Compound & Case & Theory & Remark & Bader charge of Ni (ground state) [e] & Bader charge of Ni (with the core hole, counting its charge) [e] \\
\hline
NiAl(110) (clean surface) & surface Ni atom (bonded to 6 Al and 3 Ni, and to S of the adsorbate; 0.1 Å below the adsorbate-free surface's top heavy atom; one of 2 alike) beside reacted COS (split into CO (on Ni) and S (on Al and Ni)), θ = 1.08 nm⁻² & r2SCAN on r2SCAN+rVV10 geometries & other products may be lower & -1.38 & -0.65 \\